DFT results

| Crystal | Space group | Case | Functional | Remark | Result |
|---|---|---|---|---|---|
| Bi₂SnZr₆ | P-62m | (11-20) surface plane, top layer Zr, then 2 Zr and, on the other side, top layer 2 Zr, then SnBi₂ | DFT-r2SCAN | - | averaged surface energy E_surf 1.43 J m-2; average isotropic surface stress (positive = tensile) 0.8 N/m |
| Ag2In2Te3S | C2 | Tb on Ag's site | r2SCAN+rVV10 with HSE06 band edges | further charges may be stable; 4f levels left out | E(+2/+1) - E_VBM 1.02 eV; E_CBM - E(+2/+1) 0.04 eV; E(+1/0) - E_VBM 1.05 eV; donor ionization energy (+1/0) 0.01 eV |
| AgGeSiP₃ | Cm | antisite Ge on the Si sublattice (Ge(Si)), growth conditions most conducive to defect formation | r2SCAN with HSE06 band edges | - | formation energy in the 0 charge state with the Fermi level at the valence band maximum 0.15 eV; formation energy in the -1 charge state with the Fermi level at the valence band maximum 1.07 eV; formation energy in the -2 charge state with the Fermi level at the valence band maximum 1.64 eV |
| 4H-carborundum | P6₃mc | As–N complex (As(Si)–N(C)) | DFT-r2SCAN | - | E(+2/+1) - E_VBM 1.32 eV; E(+1/0) - E_VBM 1.48 eV |
| Bi6WO12 | R-3 | (11-20) surface, ending in Bi over O and BiO | DFT-r2SCAN | - | average surface stress (fxx + fyy)/2 (positive in tension) 0.2 N/m |
| InSe₃ | P1 | Br replacing Se (Br(Se)), Wyckoff position 1a (0.56, 0.9, 0.86) | r2SCAN+rVV10 with HSE06 band edges | - | full width at half maximum of the emission band at 300 K for hole capture at charge -1 0.34 eV |
| Mn3TeS8 | R-3m | - | DFT-HSE06 | - | calculated 1L band gap 0.22 eV |
| B4 zinc monoxide | - | S–Zn complex (S(O)–Znᵢ) | DFT-HSE06 | the host may rearrange around S_O(+2) | Eb (EF at the VBM, isolated defects minus complex) 0.07 eV |
| MnFeO₄B | Pnma | (210) surface plane, top layer 3 O, then O, from the bulk band edges | r2SCAN+U | - | ionisation energy 5.05 eV |
| MgGeTe₂ | R-3m | antisite Te on the Ge sublattice (Te(Ge)) | r2SCAN+rVV10 with HSE06 band edges | further charges may be stable | number of unpaired spins in charge state +2 0.00; number of unpaired spins in charge state +1 1; number of unpaired spins in charge state 0 0.00 |
| SrCa2P2 | P-3m1 | P vacancy | DFT-HSE06 | further charges may be stable | E(+2/+1) - E_VBM 0.91 eV; E_CBM - E(+2/+1) 1.41 eV |
| Nb₈SrO₁₄ | Pbam | - | DFT-r2SCAN | - | calculated E_gap 0.41 eV |